| Compound | Case | Functional | Remark | O 1s BE shift (initial state only) vs. mean O BE of the defect-free film [eV] | Change in the atom's initial-state O 1s binding energy on introducing the defect [eV] |
|---|---|---|---|---|---|
| low-density a-InGaZnO4 (ρ = 5.53 g/cm³) | O atom (bonded to 2 In, 1 Ga and 1 Zn; 3.16 Å from the defect) at an O vacancy holding two H (charge 0; as two H on metals; the missing O was bonded to 2 In and 2 Zn; nearest metals In at 2.0 Å, Zn at 2.2 Å, In at 2.3 Å, Zn at 2.5 Å and Zn at 3.5 Å) | DFT-r2SCAN | not checked against measurements; a learned potential made the glass; with the core hole its sign may differ | 0.74 | -0.12 |